compound & space group & case & theory & remark & result & observed \\
\hline
Fe6GaSi & P4/mmm & - & DFT (LDA) & - & density of states within about 0.4 eV of the Fermi level 0.996 states/eV per atom; spin polarisation near the Fermi level -2.76 %; largest spin moment on one atom 2.508 μB & - \\
Cu3BiO4 & Pm-3n & V_Bi (q = 0) center, 32-atom cell & DFT-HSE06 & - & density of states within about 0.4 eV of the Fermi level 0.358 states/eV per atom & - \\
In3GaAsSb3(11-20) & R3m & 4.5 Å film & DFT-r2SCAN & - & electron affinity 3.69 eV & - \\
Fe7Co & I4/mmm & - & MACE-MPA-0 (machine-learned potential) & - & shear modulus (Hill average) 102.4 GPa; Young's modulus (Hill average) 264.9 GPa; elastic constant C11 369.1 GPa; elastic constant C12 103.2 GPa; elastic constant C13 167.1 GPa; elastic constant C33 303.9 GPa & - \\
UNi2P2 & I4/mmm & Ni_P (q = 0) center, 25-atom cell & DFT-r2SCAN & - & density of states within about 0.4 eV of the Fermi level 0.825 states/eV per atom; spin polarisation near the Fermi level 40.67 %; net spin moment of the cell 10.66 μB; largest spin moment on one atom 2.038 μB & - \\
Ti2Ru4Ni2Al3Si & I4mm & - & DFT (LDA) & - & calculated band gap 0.00 eV & - \\
SrCrMn2F8 & Cmmm & - & r2SCAN+rVV10 & not the ground state & largest spin moment on one atom 4.418 μB & - \\
TaIr5(010) & Cmmm & 11.6 Å film & DFT-PBEsol & - & work function 5.12 eV & - \\
Pr2O2Te(100) & I4/mmm & 7.9 Å film & DFT-PBEsol & - & surface energy 1.02 J/m2 & - \\
Ti3FeIr2 & P4/mmm & (101) surface, 5.6 Å film & DFT-PBEsol & - & calculated band gap 0.00 eV & - \\
Al4NP3 & Cm & - & DFT-PBEsol & - & shear modulus (Hill average) 52.20 GPa; Young's modulus (Hill average) 133.5 GPa; Poisson's ratio (Hill average) 0.279; Vickers hardness (empirical estimate) 7.882 GPa & - \\
Co6GaAl5 & Cmmm & - & MACE-MPA-0 (machine-learned potential) & - & lowest optical phonon at the zone centre (negative if imaginary) 138.7 cm⁻¹ & - \\
Ba2TiNbO6 & Fm-3m & Pb_Ti center, 1 in 4 & vdW-DF3-opt1 & doubtful: it includes the strain energy of another functional's geometry & substitution energy 7.08 eV & - \\
La2Au7Al3 & P2/m & B_i (q = 0) center, 24-atom cell, from the pure elements & DFT-PBEsol & - & formation energy 1.64 eV & - \\
cubic CdO2 & - & - & DFT-PBEsol & - & density 6.390 g/cm³; mean distance to the nearest neighbour 1.761 Å; lattice constant a 5.315 Å; mean distance from Cd to its 6 nearest neighbours 2.309 Å & a = 5.313 Å (cubic) \\
CsIBr2(11-20) & R-3m & 9.6 Å film & rev-vdW-DF2 & doubtful: it includes the strain energy of another functional's geometry & surface energy 0.16 J/m2 & - \\
Zn8S3Te5 & Pm & neutral Zn vacancy (site 5 of 8), 32-atom cell, from the pure elements & DFT-PBEsol & - & formation energy 1.92 eV & - \\
Sc2SnN(11-20) & P6_3/mmc & 6.5 Å film & DFT (LDA) & doubtful: it includes the strain energy of another functional's geometry & surface energy 1.73 J/m2 & - \\
TaNbO5 & P4/nmm & - & DFT-r2SCAN & doubtful: two programs disagree under PBEsol & formation energy -2.98 eV/atom & - \\
BaSrPdAg & F-43m & Cd_Ag center, 1 in 8 & WC & doubtful: it includes the strain energy of another functional's geometry & substitution energy 0.08 eV & - \\
LaScGa2 & Fm-3m & H_i (q = 0) center, 32-atom cell, from the pure elements & DFT-HSE06 & doubtful: it includes the strain energy of another functional's geometry & formation energy 0.19 eV & - \\
NiCu(001) & I4_1/amd & 5.2 Å film & r2SCAN+SOC & - & work function 4.86 eV & - \\
Ta2W3S8Se2 & Cm & sheet, 2 layers & r2SCAN+D3(BJ) & - & cleavage energy 0.48 J/m2 & - \\
Zn4S3Te & I-42m & - & r2SCAN-L & - & hole mass (harmonic mean over directions) 0.361 m_e & - \\